Calculated properties

We ran r²SCAN on an O atom (bonded to 1 In, 1 Ga and 1 Zn; 2.70 Å from the defect) at an O vacancy holding one H (charge +1; as H on metal; the missing O was bonded to 1 In, 1 Ga and 2 Zn; nearest metals Ga at 1.9 Å, Zn at 2.0 Å, In at 2.1 Å, Zn at 2.6 Å and Ga at 3.5 Å) in amorphous InGaZnO4 (cooled at 270 K/ps) (remark: not checked against measurements; a learned potential made the glass; without the cell's charged background, about 0.2 eV higher per unit of positive charge; with the core hole its sign may differ) and found that its O 1s binding energy shift without final-state effects, relative to the O average in the defect-free film is -0.43 eV and its initial-state ΔBE(O 1s) vs. the same atom without the defect is -0.12 eV.

When an O atom (bonded to 2 In and 2 Zn; 3.65 Å from the defect) at interstitial H (charge -1; as a hydroxyl; nearest metals Zn at 2.6 Å, In at 2.7 Å, In at 2.8 Å, Zn at 2.9 Å and Zn at 2.9 Å) in amorphous indium-zinc oxide (1:3 In:Zn) is calculated with r²SCAN (remark: not checked against measurements; a learned potential made the glass; it may ionize in a larger cell; metals trap two of the electrons, and in HSE06 such forms are almost never as stable as charge +1; without the cell's charged background, about 0.2 eV higher per unit of positive charge; with the core hole its sign may differ), the O 1s binding energy shift without final-state effects, relative to the O average in the defect-free film is -0.56 eV and the initial-state ΔBE(O 1s) vs. the same atom without the defect is 0.05 eV.

When an O atom (bonded to 3 In and 1 Zn; to 2 In and 2 Zn without the defect; 2.08 Å from the defect) at an O vacancy holding one H (charge -1; as H on metal; the missing O was bonded to 1 In, 1 Ga and 2 Zn; nearest metals Zn at 2.0 Å, Ga at 2.0 Å, In at 2.1 Å, Zn at 2.3 Å and Zn at 3.4 Å) in amorphous In-Ga-Zn oxide (In:Ga:Zn = 1:1:2) is calculated with r²SCAN (remark: not checked against measurements; a learned potential made the glass; it may ionize in a larger cell; metals trap two of the electrons, and in HSE06 such forms are almost never as stable as charge +1; without the cell's charged background, about 0.2 eV higher per unit of positive charge; with the core hole its sign may differ), the O 1s binding energy shift without final-state effects, relative to the O average in the defect-free film is -0.26 eV and the initial-state ΔBE(O 1s) vs. the same atom without the defect is 0.05 eV.

We ran r²SCAN on an O atom (bonded to 2 In and 1 Ga; 2.76 Å from the defect) at an O vacancy holding two H (charge +2; as one H on metal and a hydroxyl; the missing O was bonded to 3 In; nearest metals In at 1.8 Å, In at 2.3 Å, In at 2.3 Å, In at 3.2 Å and In at 3.6 Å) in amorphous indium gallium zinc oxide with an atomic ratio of In:Ga:Zn = 10:1:1 (remark: not checked against measurements; a learned potential made the glass; without the cell's charged background, about 0.2 eV higher per unit of positive charge; with the core hole its sign may differ) and found that its O 1s binding energy shift without final-state effects, relative to the O average in the defect-free film is 0.92 eV and its initial-state ΔBE(O 1s) vs. the same atom without the defect is 0.07 eV.

We ran r²SCAN on an O atom (bonded to 3 In and 1 Zn; 2.60 Å from the defect) at an O vacancy holding one H (charge +1; as H on metal; the missing O was bonded to 4 In; nearest metals In at 2.1 Å, In at 2.2 Å, In at 2.2 Å, In at 2.4 Å and Zn at 3.5 Å) in amorphous indium-zinc oxide (1:1 In:Zn) (remark: not checked against measurements; a learned potential made the glass; without the cell's charged background, about 0.2 eV higher per unit of positive charge; with the core hole its sign may differ) and found that its O 1s binding energy shift without final-state effects, relative to the O average in the defect-free film is 0.06 eV and its initial-state ΔBE(O 1s) vs. the same atom without the defect is 0.10 eV.

We ran r²SCAN on an O atom (bonded to 3 Ga; 2.76 Å from the defect) at interstitial H (charge -1; as H on metal; nearest metals In at 1.8 Å, In at 2.0 Å, Ga at 3.3 Å, Ga at 3.4 Å and Ga at 3.5 Å) in amorphous indium-gallium oxide (3:1 In:Ga) (remark: not checked against measurements; a learned potential made the glass; usually not the lowest form at this charge; includes a lasting rearrangement of the glass; without the cell's charged background, about 0.2 eV higher per unit of positive charge; with the core hole its sign may differ) and found that its O 1s binding energy shift without final-state effects, relative to the O average in the defect-free film is 0.49 eV and its initial-state ΔBE(O 1s) vs. the same atom without the defect is -0.28 eV.